Simulation summary

## HfZr [P-6m2], neutral Hf vacancy, 36-atom cell, Hf-rich
DFT-PBE results
formation energy: 2.22 eV

## Si3GeO8 [P1], neutral Ge-on-Si antisite (site 2 of 3), 24-atom cell, from the pure elements
r2SCAN+rVV10 results
formation energy: 3.85 eV

## ZnO (zinc(II) oxide) [F4̄3m, cubic], neutral O self-interstitial, 32-atom supercell, Zn-rich conditions
DFT-PBE results
remark: doubtful: it includes the strain energy of another functional's geometry
formation energy: 5.25 eV

## GaAl4Sb5 [Cm], neutral Sb vacancy (next to 3 Al and 1 Ga), 50-atom cell, from the pure elements
DFT-PBEsol results
remark: doubtful
formation energy: 3.23 eV

## Zn4SnSiO8 [I-4], neutral Cu interstitial, 28-atom cell, from the pure elements
PBEsol+D3(BJ) results
remark: doubtful: it includes the strain energy of another functional's geometry
formation energy: 2.30 eV

## ordered Zr₀.₅Ti₀.₅Si [Pmc2₁, orthorhombic], neutral antisite Ti on the Zr sublattice, 32-atom simulation cell, with respect to the elemental phases
DFT-PBE results
remark: doubtful: it includes the strain energy of another functional's geometry
formation energy: 0.19 eV

## Sc₂GaN₃ [Immm, orthorhombic], neutral antisite Ga on the Sc sublattice, 30-atom simulation cell, with respect to the elemental phases
DFT-PBEsol results
remark: doubtful: it includes the strain energy of another functional's geometry
formation energy: 4.07 eV

## Ba2ZrSnO6 [P4/mmm], neutral Zr interstitial, 30-atom cell, from the pure elements
DFT-PBEsol results
formation energy: 4.26 eV

## ordered Si₀.₃Ge₀.₇ [R3m, rhombohedral], neutral Si self-interstitial, 40-atom supercell, Si-rich conditions
DFT-PBE results
remark: doubtful: it includes the strain energy of another functional's geometry
formation energy: 3.53 eV

## CuFeMn₂O₆ [R3, rhombohedral], neutral antisite Fe on the Cu sublattice, 40-atom simulation cell, with respect to the elemental phases
DFT-r2SCAN results
remark: doubtful: it includes the strain energy of another functional's geometry
formation energy: -0.90 eV

## ordered Sn₀.₃₇₅Si₀.₆₂₅ [Cmm2, orthorhombic], neutral Sn vacancy defect (next to 3 Si and 1 Sn), 32-atom supercell, Si-rich conditions
DFT-PBEsol results
formation energy: 2.17 eV

## Co₃NiSi₈ [Cmmm, orthorhombic], neutral interstitial O atom, 24-atom simulation cell, with respect to the elemental phases
DFT-PBEsol results
remark: doubtful
formation energy: -0.64 eV

## Cd₅ZnSe₆ [R3, rhombohedral], neutral Se vacancy defect (site 1 of 4), 24-atom simulation cell, with respect to the elemental phases
DFT-r2SCAN results
remark: doubtful: it includes the strain energy of another functional's geometry
formation energy: 3.31 eV

## InGa₂SbAs₂ [P3m1, trigonal], neutral interstitial H atom, 24-atom simulation cell, with respect to the elemental phases
r2SCAN+rVV10 results
remark: doubtful: it includes the strain energy of another functional's geometry
formation energy: 1.43 eV

## Ba₃ZrSn₂O₉ [P3̄m1, trigonal], neutral Ba vacancy defect (site 2 of 2), 45-atom simulation cell, with respect to the elemental phases
DFT-r2SCAN results
formation energy: 9.82 eV

## HgSnCO [R3m], neutral C vacancy, 64-atom cell, from the pure elements
MACE-MPA-0 (machine-learned potential) results
formation energy: -1.29 eV

## GaAlO₃ [R3, rhombohedral], neutral O self-interstitial, 40-atom simulation cell, with respect to the elemental phases
SevenNet-l3i5+D3(BJ) (machine-learned potential) results
formation energy: 2.21 eV

## WTaS₂Se₂ [P3m1, trigonal], neutral antisite W on the Ta sublattice, 24-atom simulation cell, with respect to the elemental phases
PBE+D3(BJ) results
formation energy: 0.66 eV

## LiAlS2 [P3m1], neutral Li interstitial, 36-atom cell, from the pure elements
revPBE+D3(BJ) results
remark: doubtful: it includes the strain energy of another functional's geometry
formation energy: -0.33 eV

## ordered PtGe₀.₅Si₀.₅ [Pmc2₁, orthorhombic], neutral Ge vacancy defect, 32-atom simulation cell, with respect to the elemental phases
PET-OMAD-S (machine-learned potential) results
formation energy: 1.30 eV

## YGaAl₂N₄ [P3m1, trigonal], neutral interstitial O atom, 32-atom simulation cell, with respect to the elemental phases
DFT-PBE results
formation energy: -0.68 eV

## Zr5CN4 [R-3m], neutral Zr vacancy (site 1 of 3), 30-atom cell, from the pure elements
SevenNet-0 (machine-learned potential) results
formation energy: 3.27 eV

## MgZn₃S₂Se₂ [Amm2, orthorhombic], neutral antisite Se on the Mg sublattice, 32-atom simulation cell, with respect to the elemental phases
AM05 results
remark: doubtful: it includes the strain energy of another functional's geometry
formation energy: 4.23 eV

## tetragonal germania, neutral interstitial H atom, 24-atom supercell, Ge-rich conditions
DFT (LDA) results
remark: doubtful: it includes the strain energy of another functional's geometry
formation energy: 1.32 eV